harmonic transition-state theory on r²SCAN+rVV10//rev-vdW-DF2 predicts that the reaction Co(CH3N(CH3)CH2CHN(CH3)CH3)Cl2* → CoCl2* + CH3N(CH3)CH2CHN(CH3)CH3* on Co(0001) (remark: the same calculation in rev-vdW-DF2 missed its lab check on barriers; its magnetic state may differ from rev-vdW-DF2's) has a log10 of the forward rate constant in s⁻¹ (200 °C) of 9.7, a log10 of the forward rate constant in s⁻¹ (300 °C) of 10.2 and a log10 of the forward rate constant in s⁻¹ (400 °C) of 10.6.

ωB97M-V//ωB97X-D3(BJ) gives Ti(CH$_3$CH(CH$_3$)O)4(g) + CH$_3$OH(g) → Ti(CH$_3$CH(CH$_3$)O)3(CH$_3$O)(g) + CH$_3$CH(CH$_3$)OH(g) (remark: this method missed its lab check on transition metals' reaction enthalpies) a reaction enthalpy at 298 K of 4.8 kJ/mol, a Gibbs energy of reaction at 100 °C and 1 bar of -4.4 kJ/mol, a Gibbs energy of reaction at 200 °C and 1 bar of -7.2 kJ/mol, a Gibbs energy of reaction at 300 °C and 1 bar of -10.1 kJ/mol and a Gibbs energy of reaction at 400 °C and 1 bar of -13.0 kJ/mol.

r²SCAN+rVV10 on r²SCAN geometries gives interstitial Bi in amorphous La$_2$O$_3$ (defect charge +5, E$_F$ at mid-gap, mean over cells (lowest-energy site in each)) (remark: not checked against measurements; a learned potential made the glass; the glass settled further in some cells; charge or spin leaves the guest in some cells) a solution energy (against bulk Bi) of 3.33 eV and a solution energy (against a free Bi atom) of 0.78 eV.

RPBE on r²SCAN geometries gives La on W's site in amorphous W2C (mean over sites) (remark: not checked against measurements; a learned potential made the glass; some hops differ from the host atom's; only 2 sites gave a value; sites were chosen for an easy hop of the host's atom) a binding energy to a neighbouring W vacancy (positive if they attract) of 1.52 eV.